DFT results

compound, case, method, d_C-H [Å], d_C-O [Å], lower end of the C–C bond-length range [Å], longest C–C bond [Å], z − z(top heavy atom of the adsorbate-free surface) [Å]
fully dehydroxylated α-quartz SiO2(0001) face with surface siloxane bridges, "C atom (bonded to H, O and 2 C) of intact adsorbed AlMe2(OiPr), surface coverage 0.70 nm⁻²", r²SCAN+rVV10, 1.09, 1.45, 1.51, 1.52, 2.3